Relaxed structures from a DFT study of Al(C2H5)2(EtCp) adsorbed on Al/Ru-terminated RuAl(110)

They can include metastable forms and reference structures, such as a clean host or a free molecule. Learned potentials proposed many of the starting structures, and made any amorphous part.

A slab (Al57C11H19Ru56), relaxed in rev-vdW-DF2 with the first 56 atoms held:
143
Lattice="14.6617 0 0 -4.8872 12.0953 0 0 0 25" pbc="T T F"
Al 3.665 0 6
Al 10.996 0 6
Ru 1.222 0.864 6
Ru 8.553 0.864 6
Al 6.109 1.728 6
Al 13.44 1.728 6
Ru 3.665 2.592 6
Ru 10.996 2.592 6
Al 1.222 3.456 6
Al 8.553 3.456 6
Ru -1.222 4.32 6
Ru 6.109 4.32 6
Al 3.665 5.184 6
Al 10.996 5.184 6
Ru 1.222 6.048 6
Ru 8.553 6.048 6
Al -1.222 6.912 6
Al 6.109 6.912 6
Ru 3.665 7.776 6
Ru 10.996 7.776 6
Al 1.222 8.639 6
Al 8.553 8.639 6
Ru -1.222 9.503 6
Ru 6.109 9.503 6
Al -3.665 10.367 6
Al 3.665 10.367 6
Ru 1.222 11.231 6
Ru 8.553 11.231 6
Al 0 0 8.116
Al 7.331 0 8.116
Ru 4.887 0.864 8.116
Ru 12.218 0.864 8.116
Al 2.444 1.728 8.116
Al 9.774 1.728 8.116
Ru 0 2.592 8.116
Ru 7.331 2.592 8.116
Al 4.887 3.456 8.116
Al 12.218 3.456 8.116
Ru 2.444 4.32 8.116
Ru 9.774 4.32 8.116
Al 0 5.184 8.116
Al 7.331 5.184 8.116
Ru -2.444 6.048 8.116
Ru 4.887 6.048 8.116
Al 2.444 6.912 8.116
Al 9.774 6.912 8.116
Ru 0 7.776 8.116
Ru 7.331 7.776 8.116
Al -2.444 8.639 8.116
Al 4.887 8.639 8.116
Ru 2.444 9.503 8.116
Ru 9.774 9.503 8.116
Al 0 10.367 8.116
Al 7.331 10.367 8.116
Ru -2.444 11.231 8.116
Ru 4.887 11.231 8.116
Al 11.009 0.006 10.194
Ru 1.212 0.858 10.207
Ru 8.565 0.86 10.209
Al 6.122 1.747 10.192
Al 13.432 1.725 10.209
Ru 3.664 2.591 10.205
Ru 10.993 2.593 10.212
Al 1.226 3.458 10.216
Al 8.548 3.459 10.209
Ru -1.225 4.32 10.219
Ru 6.095 4.337 10.202
Al 10.988 5.18 10.195
Ru 1.226 6.036 10.219
Ru 8.552 6.058 10.202
Al -1.207 6.921 10.217
Al 6.104 6.918 10.232
Ru 3.667 7.765 10.213
Ru 10.993 7.769 10.204
Al 8.548 8.639 10.226
Ru -1.223 9.502 10.207
Ru 6.109 9.511 10.219
Al -3.659 10.368 10.215
Al 3.646 10.358 10.207
Ru 8.559 11.228 10.213
Ru 1.219 11.252 10.209
Al -1.237 12.091 10.203
Al 3.657 5.174 10.289
Al 1.217 8.647 10.285
Al 2.411 6.947 12.24
Al 0 0.01 12.349
Ru 4.911 0.881 12.263
Ru 12.206 0.851 12.309
Al 2.446 1.679 12.288
Al 9.77 1.732 12.348
Ru -0.014 2.6 12.282
Ru 7.323 2.576 12.3
Al 4.881 3.476 12.294
Ru 9.793 4.317 12.303
Al -0.002 5.234 12.343
Al 7.378 5.154 12.286
Ru 12.19 6.026 12.281
Al 9.762 6.921 12.341
Ru 7.317 7.767 12.329
Al -2.446 8.61 12.295
Al 4.841 8.636 12.313
Ru 9.794 9.515 12.298
Al 0.015 10.368 12.263
Al 7.349 10.354 12.348
Ru -2.435 11.229 12.336
Ru 4.915 11.235 12.269
Al 2.471 12.093 12.325
Al 12.225 3.442 12.351
Ru 2.39 4.252 12.439
Ru 4.961 6.05 12.473
Ru -0.02 7.803 12.484
Ru 2.449 9.528 12.465
H 1.986 3.426 14.269
Al 3.354 5.749 14.334
H -2.165 10.541 14.293
H 7.083 7.534 14.472
C 0.23 8.71 14.52
C 1.433 9.603 14.475
C 0.734 7.353 14.551
C 2.622 8.804 14.574
H 6.105 5.211 14.829
C 5.448 6.091 14.77
C 2.228 7.366 14.879
H 1.377 10.618 14.876
C 2.579 4.044 15.032
H 0.123 6.578 15.024
H 3.52 9.216 15.04
H 4.394 2.802 15.1
C 6.223 7.35 15.171
H 5.602 8.257 15.163
H -1.727 8.307 15.311
C -1.577 10.466 15.256
H -0.839 11.281 15.273
C -0.951 9.085 15.405
C 3.536 3.075 15.74
H 1.752 4.352 15.697
H 4.789 5.885 15.674
H 3.04 2.13 16.023
H 2.293 7.246 15.991
H -2.318 10.651 16.048
H 6.684 7.259 16.172
H -0.575 9.016 16.448
H 3.947 3.522 16.659

A slab (Al57C11H19Ru56), relaxed in rev-vdW-DF2 with the first 56 atoms held:
143
Lattice="14.6617 0 0 -4.8872 12.0953 0 0 0 25" pbc="T T F"
Al 3.665 0 6
Al 10.996 0 6
Ru 1.222 0.864 6
Ru 8.553 0.864 6
Al 6.109 1.728 6
Al 13.44 1.728 6
Ru 3.665 2.592 6
Ru 10.996 2.592 6
Al 1.222 3.456 6
Al 8.553 3.456 6
Ru -1.222 4.32 6
Ru 6.109 4.32 6
Al 3.665 5.184 6
Al 10.996 5.184 6
Ru 1.222 6.048 6
Ru 8.553 6.048 6
Al -1.222 6.912 6
Al 6.109 6.912 6
Ru 3.665 7.776 6
Ru 10.996 7.776 6
Al 1.222 8.639 6
Al 8.553 8.639 6
Ru -1.222 9.503 6
Ru 6.109 9.503 6
Al -3.665 10.367 6
Al 3.665 10.367 6
Ru 1.222 11.231 6
Ru 8.553 11.231 6
Al 0 0 8.116
Al 7.331 0 8.116
Ru 4.887 0.864 8.116
Ru 12.218 0.864 8.116
Al 2.444 1.728 8.116
Al 9.774 1.728 8.116
Ru 0 2.592 8.116
Ru 7.331 2.592 8.116
Al 4.887 3.456 8.116
Al 12.218 3.456 8.116
Ru 2.444 4.32 8.116
Ru 9.774 4.32 8.116
Al 0 5.184 8.116
Al 7.331 5.184 8.116
Ru -2.444 6.048 8.116
Ru 4.887 6.048 8.116
Al 2.444 6.912 8.116
Al 9.774 6.912 8.116
Ru 0 7.776 8.116
Ru 7.331 7.776 8.116
Al -2.444 8.639 8.116
Al 4.887 8.639 8.116
Ru 2.444 9.503 8.116
Ru 9.774 9.503 8.116
Al 0 10.367 8.116
Al 7.331 10.367 8.116
Ru -2.444 11.231 8.116
Ru 4.887 11.231 8.116
Al 10.996 0.001 10.226
Ru 1.224 0.868 10.21
Ru 8.554 0.873 10.219
Al 6.09 1.718 10.202
Al 13.44 1.728 10.194
Ru 3.659 2.609 10.217
Ru 11 2.591 10.211
Al 1.208 3.458 10.195
Al 8.563 3.465 10.194
Ru -1.239 4.322 10.198
Ru 6.116 4.314 10.211
Al 3.673 5.201 10.191
Al 10.981 5.183 10.21
Ru 1.218 6.048 10.205
Ru 8.543 6.053 10.213
Al -1.217 6.92 10.216
Al 6.098 6.915 10.209
Ru 3.651 7.796 10.201
Ru 10.991 7.776 10.216
Al 8.55 8.643 10.209
Ru -1.216 9.498 10.211
Ru 6.112 9.515 10.205
Al -3.653 10.377 10.227
Al 3.664 10.373 10.237
Ru 1.228 11.219 10.207
Ru 8.557 11.228 10.213
Al 3.665 0.012 10.28
Al 1.213 8.629 10.288
Al -0.015 10.395 12.232
Ru 12.258 0.891 12.299
Al 2.443 1.737 12.293
Al 9.8 1.716 12.346
Ru -0.011 2.583 12.291
Ru 7.356 2.591 12.267
Al 4.906 3.449 12.33
Al 12.204 3.477 12.347
Ru 2.455 4.332 12.272
Ru 9.752 4.309 12.311
Al -0.004 5.131 12.289
Ru 4.865 6.029 12.3
Ru 12.204 6.054 12.28
Al 2.436 6.934 12.29
Al 9.777 6.9 12.348
Ru 7.336 7.764 12.3
Al 4.928 8.613 12.287
Al -2.428 8.677 12.321
Ru 9.767 9.489 12.314
Al 7.333 10.376 12.343
Ru 4.889 11.225 12.332
Al -4.871 12.078 12.312
Al 2.407 12.086 12.306
Al 7.314 5.183 12.35
Ru -0.046 7.705 12.44
Ru 4.902 0.877 12.458
Ru 2.512 9.509 12.485
Ru -2.434 11.241 12.459
H -0.331 6.813 14.301
Al 0.879 9.206 14.344
H 10.119 9.594 14.417
C 2.679 0.086 14.482
C 3.877 0.963 14.462
H 4.654 11.004 14.451
C 5.042 0.133 14.568
C -1.801 10.812 14.632
C 2.979 9.608 14.768
H 1.733 0.467 14.875
H 3.827 1.979 14.858
H 3.617 8.716 14.864
C -0.28 10.806 14.895
H 5.95 0.522 15.033
H 2.16 6.349 15.03
C 0.25 7.448 15.055
C 3.779 10.859 15.143
H 3.182 11.78 15.109
H -2.31 8.777 15.154
C -2.607 9.803 15.436
C 10.536 9.898 15.414
H 10.163 10.911 15.621
C 1.307 6.545 15.703
H 2.306 9.453 15.672
H -0.561 7.68 15.767
H 0.899 5.559 15.985
H -0.18 10.706 16.007
H 10.093 9.206 16.146
H 4.231 10.783 16.15
H -2.281 9.918 16.492
H 1.717 7.009 16.614

A slab (Al57C11H19Ru56), relaxed in rev-vdW-DF2 with the first 56 atoms held:
143
Lattice="14.6617 0 0 -4.8872 12.0953 0 0 0 25" pbc="T T F"
Al 3.665 0 6
Al 10.996 0 6
Ru 1.222 0.864 6
Ru 8.553 0.864 6
Al 6.109 1.728 6
Al 13.44 1.728 6
Ru 3.665 2.592 6
Ru 10.996 2.592 6
Al 1.222 3.456 6
Al 8.553 3.456 6
Ru -1.222 4.32 6
Ru 6.109 4.32 6
Al 3.665 5.184 6
Al 10.996 5.184 6
Ru 1.222 6.048 6
Ru 8.553 6.048 6
Al -1.222 6.912 6
Al 6.109 6.912 6
Ru 3.665 7.776 6
Ru 10.996 7.776 6
Al 1.222 8.639 6
Al 8.553 8.639 6
Ru -1.222 9.503 6
Ru 6.109 9.503 6
Al -3.665 10.367 6
Al 3.665 10.367 6
Ru 1.222 11.231 6
Ru 8.553 11.231 6
Al 0 0 8.116
Al 7.331 0 8.116
Ru 4.887 0.864 8.116
Ru 12.218 0.864 8.116
Al 2.444 1.728 8.116
Al 9.774 1.728 8.116
Ru 0 2.592 8.116
Ru 7.331 2.592 8.116
Al 4.887 3.456 8.116
Al 12.218 3.456 8.116
Ru 2.444 4.32 8.116
Ru 9.774 4.32 8.116
Al 0 5.184 8.116
Al 7.331 5.184 8.116
Ru -2.444 6.048 8.116
Ru 4.887 6.048 8.116
Al 2.444 6.912 8.116
Al 9.774 6.912 8.116
Ru 0 7.776 8.116
Ru 7.331 7.776 8.116
Al -2.444 8.639 8.116
Al 4.887 8.639 8.116
Ru 2.444 9.503 8.116
Ru 9.774 9.503 8.116
Al 0 10.367 8.116
Al 7.331 10.367 8.116
Ru -2.444 11.231 8.116
Ru 4.887 11.231 8.116
Al 11.012 0.004 10.201
Ru 8.556 0.844 10.209
Ru 1.215 0.867 10.212
Al 6.128 1.737 10.205
Al 13.433 1.727 10.216
Ru 3.666 2.584 10.218
Ru 10.998 2.593 10.206
Al 1.227 3.457 10.227
Ru -1.219 4.326 10.204
Ru 6.107 4.33 10.211
Al 3.671 5.178 10.234
Al 10.981 5.174 10.216
Ru 1.224 6.037 10.203
Ru 8.549 6.061 10.221
Al -1.213 6.915 10.196
Ru 3.68 7.757 10.203
Ru 10.999 7.775 10.22
Al 1.227 8.636 10.208
Al 8.548 8.637 10.218
Ru -1.219 9.502 10.212
Ru 6.109 9.505 10.205
Al 3.65 10.348 10.193
Al -3.658 10.37 10.209
Ru 1.209 11.235 10.209
Ru 8.563 11.238 10.205
Al -1.235 12.089 10.195
Al 8.557 3.448 10.285
Al 6.117 6.921 10.289
Al 7.363 5.143 12.236
Al 7.305 0 12.325
Ru 4.861 0.86 12.269
Ru 12.206 0.863 12.337
Al 2.426 1.741 12.346
Al 9.758 1.732 12.263
Ru -0.019 2.581 12.297
Al 4.932 3.459 12.309
Al 12.221 3.482 12.294
Ru 2.456 4.329 12.331
Al 0.011 5.176 12.341
Ru -2.419 6.067 12.281
Al 2.401 6.939 12.288
Al 9.773 6.867 12.349
Ru -0.017 7.779 12.303
Al 4.888 8.62 12.3
Ru 2.449 9.518 12.301
Ru 9.789 9.496 12.284
Al 0.003 10.364 12.348
Al 7.331 10.414 12.283
Ru -2.434 11.244 12.309
Ru 4.866 11.215 12.26
Al 9.773 12.086 12.348
Ru 7.379 7.838 12.437
Al -2.449 8.652 12.352
Ru 7.321 2.566 12.465
Ru 9.797 4.295 12.482
Ru 4.821 6.041 12.479
H 7.506 8.798 14.248
H 11.969 1.542 14.284
Al 6.439 6.332 14.341
H 2.668 4.547 14.445
C 8.341 2.475 14.47
C 9.552 3.358 14.513
C 7.16 3.287 14.577
C 9.061 4.719 14.553
C 4.335 5.954 14.764
H 8.389 1.46 14.872
C 7.569 4.72 14.888
H 3.695 6.846 14.853
H 6.26 2.881 15.043
H 9.684 5.479 15.031
C 7.126 8.071 15.045
H 4.141 3.785 15.119
C 3.538 4.702 15.142
H 10.628 0.782 15.233
C 11.362 1.599 15.238
H 11.505 3.757 15.312
C 10.732 2.976 15.397
H 6.25 8.629 15.425
H 5.005 6.117 15.668
H 9.159 7.544 15.665
H 12.094 1.405 16.037
H 7.511 4.833 16.002
H 3.077 4.784 16.144
C 8.252 7.998 16.089
H 10.351 3.035 16.439
H 8.534 8.998 16.457
H 7.959 7.393 16.962

A slab (Al57C11H19Ru56), relaxed in rev-vdW-DF2 with the first 56 atoms held:
143
Lattice="14.6617 0 0 -4.8872 12.0953 0 0 0 25" pbc="T T F"
Al 3.665 0 6
Al 10.996 0 6
Ru 1.222 0.864 6
Ru 8.553 0.864 6
Al 6.109 1.728 6
Al 13.44 1.728 6
Ru 3.665 2.592 6
Ru 10.996 2.592 6
Al 1.222 3.456 6
Al 8.553 3.456 6
Ru -1.222 4.32 6
Ru 6.109 4.32 6
Al 3.665 5.184 6
Al 10.996 5.184 6
Ru 1.222 6.048 6
Ru 8.553 6.048 6
Al -1.222 6.912 6
Al 6.109 6.912 6
Ru 3.665 7.776 6
Ru 10.996 7.776 6
Al 1.222 8.639 6
Al 8.553 8.639 6
Ru -1.222 9.503 6
Ru 6.109 9.503 6
Al -3.665 10.367 6
Al 3.665 10.367 6
Ru 1.222 11.231 6
Ru 8.553 11.231 6
Al 0 0 8.116
Al 7.331 0 8.116
Ru 4.887 0.864 8.116
Ru 12.218 0.864 8.116
Al 2.444 1.728 8.116
Al 9.774 1.728 8.116
Ru 0 2.592 8.116
Ru 7.331 2.592 8.116
Al 4.887 3.456 8.116
Al 12.218 3.456 8.116
Ru 2.444 4.32 8.116
Ru 9.774 4.32 8.116
Al 0 5.184 8.116
Al 7.331 5.184 8.116
Ru -2.444 6.048 8.116
Ru 4.887 6.048 8.116
Al 2.444 6.912 8.116
Al 9.774 6.912 8.116
Ru 0 7.776 8.116
Ru 7.331 7.776 8.116
Al -2.444 8.639 8.116
Al 4.887 8.639 8.116
Ru 2.444 9.503 8.116
Ru 9.774 9.503 8.116
Al 0 10.367 8.116
Al 7.331 10.367 8.116
Ru -2.444 11.231 8.116
Ru 4.887 11.231 8.116
Ru 1.225 0.851 10.21
Ru 8.554 0.862 10.213
Al 6.116 1.734 10.198
Al 13.455 1.738 10.207
Ru 3.671 2.588 10.21
Ru 10.994 2.584 10.215
Al 8.546 3.449 10.208
Ru -1.216 4.339 10.238
Ru 6.106 4.331 10.206
Al 3.647 5.174 10.211
Al 11.001 5.18 10.207
Ru 8.549 6.037 10.199
Ru 1.2 6.053 10.237
Al 6.118 6.919 10.193
Ru 3.671 7.774 10.214
Ru 11 7.765 10.206
Al 1.222 8.636 10.206
Al 8.552 8.637 10.213
Ru -1.216 9.498 10.205
Ru 6.111 9.504 10.212
Al -3.67 10.355 10.195
Al 3.673 10.367 10.211
Ru 1.236 11.237 10.199
Ru 8.546 11.234 10.211
Al -1.213 12.092 10.199
Al 6.103 12.089 10.195
Al 1.228 3.451 10.285
Al -1.227 6.918 10.297
Al 14.641 0.007 12.329
Ru 4.905 0.883 12.293
Ru 12.192 0.853 12.276
Al 2.447 1.711 12.284
Ru 7.313 2.575 12.302
Al 12.256 3.437 12.318
Al 4.901 3.489 12.312
Ru 9.771 4.308 12.279
Al 0.012 5.174 12.346
Al 7.339 5.173 12.343
Ru 4.914 6.073 12.275
Al 2.45 6.859 12.323
Al 9.702 6.949 12.287
Ru 7.297 7.776 12.309
Al -2.437 8.622 12.303
Ru 2.449 9.495 12.28
Ru 9.79 9.527 12.299
Al -0.007 10.44 12.285
Al 7.344 10.357 12.35
Ru -2.459 11.22 12.28
Ru 4.909 11.242 12.307
Al 2.459 12.078 12.348
Al 9.761 1.733 12.356
Ru 0.01 2.573 12.444
Ru 12.096 6.03 12.429
Ru 0.053 7.877 12.428
Al 4.87 8.658 12.352
Ru 2.473 4.293 12.457
H 11.131 5.604 14.212
H 0.771 8.655 14.224
Al -0.941 6.512 14.373
C 0.97 2.563 14.469
C -0.192 3.402 14.523
C 2.196 3.417 14.506
C 1.75 4.786 14.528
C 0.249 4.838 14.75
H 0.991 1.556 14.894
H 3.781 1.982 14.885
H -1.118 3.056 14.985
H 2.372 5.555 14.995
C 11.86 6.045 14.973
C 0.105 8.12 14.979
H 4.228 3.67 15.159
H 10.987 8.055 15.176
H -1.494 9.62 15.156
C 3.407 2.945 15.29
H 12.03 5.145 15.592
H 0.89 7.659 15.608
C -0.66 9.208 15.748
H 0.087 5.06 15.837
C 11.086 7.12 15.752
H 10.064 6.789 16.002
H -0.006 10.057 16.013
H 11.595 7.374 16.695
H -1.088 8.813 16.681
C 3.086 2.785 16.782
H 2.294 2.039 16.945
H 2.747 3.738 17.214
H 3.978 2.457 17.336
